HSE06 hybrid DFT gives a Si atom (bonded to 2 O at 1.64 to 1.65 Å, 1 N at 1.70 Å and 1 Si at 2.38 Å; 1.5 Å from the defect's centre; 0.4 Å into the amorphous SiO2 from the interface) at an O vacancy (charge -1; spin moment 1 μB; 0.4 Å into the amorphous SiO2 from the interface) in a stack of SiO₂-covered Si₃N₄ (remark: one small model of the interface; the carrier is trapped on other atoms nearby) a Si IAO charge (ground state) of 1.22 e.
HSE06 hybrid DFT gives a Si atom (bonded to 4 O at 1.60 to 1.64 Å; 6.0 Å from the defect's centre; 3.5 Å into the amorphous SiO2 from the interface) at interstitial H (charge +1; 0.1 Å into the amorphous SiO2 from the interface) in a stack of SiO₂/4H-SiC(112̄0) structure after nitridation (remark: one small model of the interface) a Si IAO charge (ground state) of 1.86 e.
HSE06 hybrid DFT predicts that a Si atom (bonded to 3 Si at 2.33 to 2.34 Å and 1 Ge at 2.38 Å; 2.6 Å from the defect's centre; 0.7 Å into the Si from the interface) at interstitial H (charge -1; 0.5 Å into the Si from the interface) in a stack of commensurately grown Si₀.₅Ge₀.₅ on the (001) surface of silicon (remark: one small model of the interface) has a Si IAO charge (ground state) of 0.01 e.
HSE06 hybrid DFT predicts that a Si atom (bonded to 4 O at 1.62 to 1.63 Å; 1.8 Å from the defect's centre; 4.2 Å into the amorphous Si4O5N2 from the interface) at an N vacancy (charge 0; spin moment 1 μB; 3.0 Å into the amorphous Si4O5N2 from the interface) in a stack of Si4O5N2 on Si(001) (remark: one small model of the interface; atoms move off their sites) has a Si IAO charge (ground state) of 1.81 e.